{"compound": "LiSiB₃", "space_group": "R3̄m, No. 166", "method": "time-dependent r2SCAN", "main peak position of the TDDFT energy-loss function [eV]": 18.9}
{"compound": "OsRuRe₁₄", "space_group": "P6̄m2, No. 187", "method": "time-dependent r2SCAN", "main peak position of the TDDFT energy-loss function [eV]": 28.8}